First-principles data

1. HgZnCd6S6Te2 (P1): SevenNet-l3i5 (machine-learned potential) v_t (polycrystal) 1.641 km/s, elastic Debye temperature θ_D 181.7 K
2. AuAgY3La (I4/mmm): MACE-MPA-0 (machine-learned potential) v_t (polycrystal) 1.869 km/s, elastic Debye temperature θ_D 205.2 K
3. Ga4Mn2Y (I4/mmm): DFT-PBEsol v_t (polycrystal) 2.804 km/s, elastic Debye temperature θ_D 373.9 K
4. NaLiCaBr4 (Cm): PET-OMat-S (machine-learned potential) v_t (polycrystal) 1.336 km/s, elastic Debye temperature θ_D 141.9 K
5. Cu12PtNi (P-1): MACE-MPA-0 (machine-learned potential) v_t (polycrystal) 2.286 km/s, elastic Debye temperature θ_D 331.5 K
6. Zn3Ti9CN2 (P-3m1): PET-MAD-S 1.6 (machine-learned potential) v_t (polycrystal) 3.194 km/s, elastic Debye temperature θ_D 445.4 K
7. Ni3Co4 (P63/m): DFT-PBEsol v_t (polycrystal) 3.440 km/s, elastic Debye temperature θ_D 524.2 K
8. BeTlBr3 (C2/m): DFT-PBEsol v_t (polycrystal) 1.048 km/s, elastic Debye temperature θ_D 114.0 K
9. NbRhO4 (P2/c): DFT-PBEsol v_t (polycrystal) 3.313 km/s, elastic Debye temperature θ_D 501.5 K
10. Rh2CoSe3S (R-3m): SevenNet-0 (machine-learned potential) v_t (polycrystal) 1.757 km/s, elastic Debye temperature θ_D 223.9 K
11. Sn4PtNiFe2Nb4 (I-4): DFT (r2SCAN) v_t (polycrystal) 2.875 km/s, elastic Debye temperature θ_D 363.1 K
12. Ni2Pt2Pd2Fe3 (Cm): SevenNet-0 (machine-learned potential) (remark: doubtful: it relaxed to a cell whose proportions differ from the given one's by over 8%) v_t (polycrystal) 1.653 km/s, elastic Debye temperature θ_D 235.7 K
13. Ca2TiSiSe2O12 (C2): MACE-MPA-0 (machine-learned potential) v_t (polycrystal) 3.785 km/s, elastic Debye temperature θ_D 549.6 K
14. Sn2Ca3Sr3Si (P-62c): PET-MAD-S 1.6 (machine-learned potential) v_t (polycrystal) 2.406 km/s, elastic Debye temperature θ_D 246.3 K
15. Ti2Hf4Si3Ge (Amm2): DFT (r2SCAN) v_t (polycrystal) 3.396 km/s, elastic Debye temperature θ_D 432.3 K
16. NiCoMn2 (C2/m): MEAM (force field) v_t (polycrystal) 2.680 km/s, elastic Debye temperature θ_D 396.0 K
17. Ir6VNb (P-6m2): hybrid DFT (HSE06) v_t (polycrystal) 3.352 km/s, elastic Debye temperature θ_D 458.8 K
18. GaAl5Hf2 (C222): MACE-MPA-0 (machine-learned potential) v_t (polycrystal) 3.566 km/s, elastic Debye temperature θ_D 457.1 K
19. Ga3Al3Ag2Ca2 (C2): PET-MAD-S 1.6 (machine-learned potential) v_t (polycrystal) 2.711 km/s, elastic Debye temperature θ_D 331.1 K
20. BeMgSi2AsP3 (P1): DFT (r2SCAN) v_t (polycrystal) 4.246 km/s, elastic Debye temperature θ_D 523.5 K
21. Pb4Ca2Te2Se3S (Pmmm): PET-OMat-S (machine-learned potential) v_t (polycrystal) 1.912 km/s, elastic Debye temperature θ_D 202.8 K
22. Al6Rh6Si2Ge (R-3): PET-MAD-S 1.6 (machine-learned potential) v_t (polycrystal) 3.284 km/s, elastic Debye temperature θ_D 444.2 K
23. In4CdRh6Mn (Cmmm): PET-OMat-S (machine-learned potential) v_t (polycrystal) 2.408 km/s, elastic Debye temperature θ_D 315.6 K
24. Zr2VCu3 (R-3m): DFT (r2SCAN) v_t (polycrystal) 2.431 km/s, elastic Debye temperature θ_D 324.3 K
25. SnSi2N4 (P21/m): MACE-MPA-0 (machine-learned potential) v_t (polycrystal) 3.747 km/s, elastic Debye temperature θ_D 538.1 K
26. CsRb3Br4F4 (Amm2): PET-MAD-S 1.6 (machine-learned potential) v_t (polycrystal) 1.503 km/s, elastic Debye temperature θ_D 165.3 K
27. Cs3HoY2Se6 (C2/m): PET-OMat-S+D3(BJ) (machine-learned potential) v_t (polycrystal) 2.081 km/s, elastic Debye temperature θ_D 217.5 K
28. Fe2PdNi5 (I4/mmm): PET-OMat-S (machine-learned potential) v_t (polycrystal) 3.125 km/s, elastic Debye temperature θ_D 456.3 K
29. Sn4PtIrCa2 (Amm2): DFT-PBEsol v_t (polycrystal) 2.062 km/s, elastic Debye temperature θ_D 244.1 K
30. Ag2TeSeS (Cm): PET-OMat-S (machine-learned potential) v_t (polycrystal) 0.985 km/s, elastic Debye temperature θ_D 111.1 K
31. Ca4Zn2N2BiSb (Pm): DFT (r2SCAN) v_t (polycrystal) 2.639 km/s, elastic Debye temperature θ_D 309.9 K
32. Rh8IrRuV2 (C2/m): DFT (r2SCAN) v_t (polycrystal) 3.644 km/s, elastic Debye temperature θ_D 505.2 K